Compound	Space group	Theory	Result
ZrCu2Ge	P63/mmc, #194	DFT-PBEsol	elastic constant C33 243.2 GPa; elastic constant C44 70.96 GPa; Poisson's ratio (Hill average) 0.337; longitudinal speed of sound in a polycrystal 5.181 km/s; transverse speed of sound in a polycrystal 2.568 km/s; elastic Debye temperature 349.1 K
RbCdSbBr5Cl	P1, #1	DFT-r2SCAN	highest zone-centre vibration of the computed cell 211.2 cm⁻¹; energy of mixing from RbCdSbCl6 and RbCdSbBr6 in the P312 structure -0.734 meV/atom